Calculated properties

According to r²SCAN+D3(BJ)-ATM, a neutral $\mathrm{v_{Br}}$ center in AlBrI$_{2}$ in Cm, no. 8 (36-atom supercell) has a theoretical widest band gap in the vicinity of the Fermi level of 1.647 eV and a theoretical gap between the highest occupied and lowest unoccupied levels of 1.647 eV. At the HSE06 level, a neutral Ga interstitial in Ga2PSb in P1 (24-atom cell) shows a theoretical widest band gap in the vicinity of the Fermi level of 0.427 eV and a theoretical gap between the highest occupied and lowest unoccupied levels of 0.000 eV.